Computed values

compound	symmetry	functional	density [g/cm3]	mean NN distance [angstrom]	cell length a [angstrom]	mean bond length between the Ta site and its 8 nearest neighbours [angstrom]	measured
Ta	Im-3m	DFT (PBEsol)	17.02	2.841	3.281	2.841	density = 16.6 g/cm³ (at STP), a = 3.303 Å (293 K, X-ray diffraction)